r2SCAN+SOC run on HfRh4Ga3 (space group P4/mmm), Zn substituting for Ga (site 2 of 3), 1 in 12 finished: density of states within about 0.4 eV of the Fermi level = 0.326 states/eV per atom
DFT (PBEsol) run on tetragonal Sr4Fe3IrSi4 (space group P-4m2) finished: density of states within about 0.4 eV of the Fermi level = 0.805 states/eV per atom
DFT (PBEsol) run on Ca2Pt3PdSi4 (space group C222) finished: density of states within about 0.4 eV of the Fermi level = 0.419 states/eV per atom
vdW-DF-C09 run on tetragonal nickel(II) aluminate (space group I41/amd), substitutional palladium impurity at the aluminum site (Pd_Al), 1 out of 8 finished: density of states within about 0.4 eV of the Fermi level = 0.429 states/eV per atom, spin polarisation near the Fermi level = -94.27 %, net spin moment of the cell = 7 μB, largest spin moment on one atom = 1.546 μB